{"formula": "CsInCl2", "sg": "R-3m", "xc": "DFT (PBEsol)", "mean atomic volume [Å^3/atom]": 35.7}
{"formula": "Pb2Sb2O4BrCl", "sg": "Amm2", "case": "+1.6% uniaxial strain along [001]", "xc": "CHGNet 0.3.0 (machine-learned potential)", "remark": "doubtful: it relaxed to a cell whose proportions differ from the given one's by over 8%", "mean atomic volume [Å^3/atom]": 21.4}
{"formula": "MgZnHg4Se4Te2", "sg": "Cm", "case": "at 4 GPa", "xc": "r2SCAN meta-GGA", "a [Å]": 7.391, "cell length b [Å]": 12.79, "lattice constant c [Å]": 7.001, "volumetric mass density [g/cm^3]": 7.341, "average distance from each atom to its closest neighbor [Å]": 2.531, "minimum first-shell coordination distance d_min of Zn [Å]": 2.386}
{"formula": "Sc2Nb2O7", "sg": "C2/m", "xc": "DFT (PBEsol)", "shear sound speed (polycrystalline) [km/s]": 3.341, "Debye temperature Θ_D from the average sound velocity [K]": 468.4}